As3Rh6SbZr (space group P-6m2) / a learned potential, which relaxed it where DFT didn't / MLIP equilibrium volume V0: 15.64 A^3/atom / formation energy after relaxation with a machine-learned potential only: -0.641 eV per atom / ΔE_hull from MLFF-only structural relaxation: 57 meV per atom
BrCs6PdSb (space group P-6) / the learned potential PET-MAD, at its own relaxed structure and not DFT's / MLIP equilibrium volume V0: 48.80 A^3/atom / formation energy after relaxation with a machine-learned potential only: -0.650 eV per atom / ΔE_hull from MLFF-only structural relaxation: 51 meV per atom
Cl5FGd3 (space group Cm) / the learned potential PET-OMATPES, at its own relaxed structure and not DFT's / MLIP equilibrium volume V0: 26.64 A^3/atom / formation energy after relaxation with a machine-learned potential only: -2.523 eV per atom / ΔE_hull from MLFF-only structural relaxation: 78 meV per atom
HfVFe4 (space group F-43m) / a learned potential, which relaxed it where DFT didn't / MLIP equilibrium volume V0: 13.32 A^3/atom / formation energy after relaxation with a machine-learned potential only: -0.114 eV per atom / ΔE_hull from MLFF-only structural relaxation: 64 meV per atom